the gas-phase dissociative ionization e⁻ + Hdmae → CH2NMe2 + CH2OH⁺ + 2 e⁻ (parent molecule: 2-dimethylaminoethanol) was studied in CCSD(T)//ωB97X-D3(BJ), where its thermodynamic energy threshold E_thr at 0 K equals 10.92 eV. F on O's site in amorphous Ga-Zn oxide (Ga:Zn = 1:1) (charge +1, as a fluoride ion, with F bonded to Ga at 1.86 Å, Zn at 2.09 Å, Zn at 2.21 Å) was studied in r2SCAN (remark: a learned potential made the glass), where its harmonic frequency of the defect's highest localized mode with the host clamped equals 457 1/cm and its QTAIM charge of that F atom equals -0.78 e. Ca-doped wurtzite ZnO with Ca on 41.7% of cation sites (stress-free, one quasi-random Zn28Ca20O48 cell, single domain) was studied in r2SCAN+rVV10 (remark: not checked against measurements), where its piezoelectric coefficient e33 equals 2.35 C m⁻², its piezoelectric coefficient e31 equals -0.64 C m⁻², its piezoelectric coefficient e15 equals -0.32 C m⁻² and its e31,f piezoelectric coefficient of a substrate-clamped film equals -2.97 C m⁻². Na on Si's site in GeSi3 (P-4m2) (an ordered alloy, on the 2g site with 2 Si + 2 Ge neighbours at a mean 2.38 Å) was studied in HSE06 (remark: a charge may not be stable; this method missed its lab check), where its E(0/-) - E_VBM equals 0.81 eV, its E_CBM - E(0/-) equals 0.11 eV, its E(-/2-) - E_VBM equals 0.90 eV and its E_CBM - E(-/2-) equals 0.02 eV.